compound	space group	method	result
VHfO4	C2/m	r²SCAN+U	u_rms(Hf) along a at 298 K 0.061 angstrom; root-mean-square displacement of hafnium atoms along b at 298 K 0.062 angstrom; r.m.s. amplitude of thermal vibration of Hf along the c-axis at T = 298 K 0.064 angstrom; u_rms(V) along a at 298 K 0.064 angstrom; root-mean-square displacement of vanadium atoms along b at 298 K 0.069 angstrom; r.m.s. amplitude of thermal vibration of V along the c-axis at T = 298 K 0.062 angstrom
SrGaH5	Pnma	r2SCAN	u_rms(Sr) along a at 298 K 0.114 angstrom; root-mean-square displacement of strontium atoms along b at 298 K 0.119 angstrom; r.m.s. amplitude of thermal vibration of Sr along the c-axis at T = 298 K 0.121 angstrom; u_rms(Ga) along a at 298 K 0.132 angstrom; root-mean-square displacement of gallium atoms along b at 298 K 0.111 angstrom; r.m.s. amplitude of thermal vibration of Ga along the c-axis at T = 298 K 0.124 angstrom
As2O2Cl6	P2_1/c	r²SCAN+rVV10	u_rms(Cl) along a at 298 K 0.189 angstrom; root-mean-square displacement of chlorine atoms along b at 298 K 0.201 angstrom; r.m.s. amplitude of thermal vibration of Cl along the c-axis at T = 298 K 0.198 angstrom
Sc5Ge3	P63/mcm	r2SCAN	r.m.s. amplitude of thermal vibration of Sc along the c-axis at T = 298 K 0.083 angstrom; rms vibrational amplitude of scandium in a direction perpendicular to c at 298 K 0.078 angstrom; r.m.s. amplitude of thermal vibration of Ge along the c-axis at T = 298 K 0.093 angstrom; rms vibrational amplitude of germanium in a direction perpendicular to c at 298 K 0.069 angstrom
BaNaP3O9	P2_12_12_1	r2SCAN	u_rms(P) along a at 298 K 0.101 angstrom; root-mean-square displacement of phosphorus atoms along b at 298 K 0.088 angstrom; r.m.s. amplitude of thermal vibration of P along the c-axis at T = 298 K 0.088 angstrom; u_rms(O) along a at 298 K 0.123 angstrom; root-mean-square displacement of oxygen atoms along b at 298 K 0.113 angstrom; r.m.s. amplitude of thermal vibration of O along the c-axis at T = 298 K 0.110 angstrom
OsLa2LiO6	P2_1/c	r2SCAN	u_rms(Li) along a at 298 K 0.121 angstrom; root-mean-square displacement of lithium atoms along b at 298 K 0.124 angstrom; r.m.s. amplitude of thermal vibration of Li along the c-axis at T = 298 K 0.113 angstrom; u_rms(La) along a at 298 K 0.079 angstrom; root-mean-square displacement of lanthanum atoms along b at 298 K 0.082 angstrom; r.m.s. amplitude of thermal vibration of La along the c-axis at T = 298 K 0.075 angstrom
β-La2WO6	P212121	r2SCAN	u_rms(La) along a at 298 K 0.080 angstrom; root-mean-square displacement of lanthanum atoms along b at 298 K 0.097 angstrom; r.m.s. amplitude of thermal vibration of La along the c-axis at T = 298 K 0.080 angstrom; u_rms(W) along a at 298 K 0.067 angstrom; root-mean-square displacement of tungsten atoms along b at 298 K 0.067 angstrom; r.m.s. amplitude of thermal vibration of W along the c-axis at T = 298 K 0.063 angstrom
NiCaP2O7	P-1	r²SCAN+U	u_rms(P) along a at 298 K 0.067 angstrom; root-mean-square displacement of phosphorus atoms along b at 298 K 0.065 angstrom; r.m.s. amplitude of thermal vibration of P along the c-axis at T = 298 K 0.071 angstrom; u_rms(O) along a at 298 K 0.089 angstrom; root-mean-square displacement of oxygen atoms along b at 298 K 0.087 angstrom; r.m.s. amplitude of thermal vibration of O along the c-axis at T = 298 K 0.096 angstrom